{"compound": "SmAg2Si2", "space_group": "I4/mmm", "method": "r²SCAN", "real part of the dielectric constant at a wavelength of 633 nm": 0.35, "dielectric loss factor ε″ at 633 nm wavelength": 15}
{"compound": "Ga4ZnAs4S", "space_group": "R3m, no. 160", "method": "r²SCAN", "Pugh's ratio B/G": 1.61, "longitudinal sound velocity [km s⁻¹]": 5.12, "transverse elastic wave velocity v_t [km s⁻¹]": 2.99, "v_m [km s⁻¹]": 3.31, "Debye temperature θ_D [K]": 351, "minimum lattice thermal conductivity [W/(m·K)]": 0.78}
{"compound": "intermetallic Lu3Ga5", "space_group": "Pnma, no. 62", "method": "r²SCAN", "DOS at the Fermi level [per eV per atom]": 0.45}
{"compound": "Sr2MgNpS5 (strontium magnesium neptunium sulfide)", "space_group": "Cmc2_1, no. 36", "method": "r²SCAN", "nearest-neighbour Mg–S distance [Å]": 2.38, "nearest-neighbour Np–S distance [Å]": 2.68, "nearest-neighbour Sr–S distance [Å]": 2.95}
{"compound": "EuRa2TeO6", "space_group": "Fm-3m, no. 225", "method": "r²SCAN", "net spin moment [Bohr magnetons per atom]": 0.7}
{"compound": "intermetallic Ni5Ir", "space_group": "C2/m, no. 12", "system": "Ir-193 Moessbauer spectrometry", "method": "r²SCAN", "Ir Mössbauer shift δ (w.r.t. Ir metal) [mm/s]": 0.89}
{"compound": "InSn2Se3 (indium tin selenide)", "space_group": "Immm, no. 71", "method": "r2SCAN+rVV10", "real part of the dielectric constant at a wavelength of 633 nm": 15, "dielectric loss factor ε″ at 633 nm wavelength": 27}
{"compound": "LiCsSiP2", "space_group": "C2/m, no. 12", "method": "r2SCAN+rVV10", "electron density-of-states effective mass [m0]": 1.4, "effective density of states in the conduction band at 300 K [per cm³]": 3.9e+19, "CB1–CB2 separation [eV]": 0.50, "hole mass [m0]": 0.71, "valence-band density-of-states effective mass [m0]": 1.8, "VB effective density of states at 300 K [per cm³]": 6.3e+19}
{"compound": "intermetallic Sr5Ni2Zn5", "space_group": "C2/m, no. 12", "method": "r²SCAN", "Bader partial charge averaged over Sr sites [e]": 1.27, "Bader partial charge averaged over Ni sites [e]": -0.96, "Bader partial charge averaged over Zn sites [e]": -0.89}
{"compound": "intermetallic MoRuRhIr", "space_group": "Pmmm, no. 47", "method": "r²SCAN", "unscreened plasma energy of the conduction electrons [eV]": 6.22, "minimum unscreened plasma energy over polarizations [eV]": 6.04, "lowest plasmon excitation energy [eV]": 9.79, "Q_LSP (−ε′/ε″) at 633 nm": 0.19, "fraction of incident sunlight absorbed by an opaque specimen [%]": 28, "visible light transmittance of a 10 nm film [%]": 8}
{"compound": "MnBiSbO6", "space_group": "P4_2nm, no. 102", "method": "r2SCAN+U", "DOS at the Fermi level [per eV per atom]": 0.16}
{"compound": "CaLaN4 (calcium lanthanum nitride)", "space_group": "C2, no. 5", "method": "r²SCAN", "Im ε_inter at ħω = 3 eV": 2.2, "Im ε_inter at ħω = 5 eV": 3.6}
{"compound": "Ca2IrAuC", "space_group": "P4/mmm", "method": "r²SCAN", "DOS at the Fermi level [per eV per atom]": 0.29}
{"compound": "IrLa8As3Te4", "space_group": "R-3m, no. 166", "method": "r2SCAN+rVV10", "d(log moment)/d(log volume)": 2.89, "bulk modulus under hydrostatic loading [GPa]": 61.9}
{"compound": "SrPd2F8 (strontium palladium fluoride)", "space_group": "C2/m, no. 12", "method": "r²SCAN", "K_0 [GPa]": 36}
{"compound": "PbBiO2I", "space_group": "Cmcm", "method": "r²SCAN", "formation enthalpy [eV/atom]": -1.2}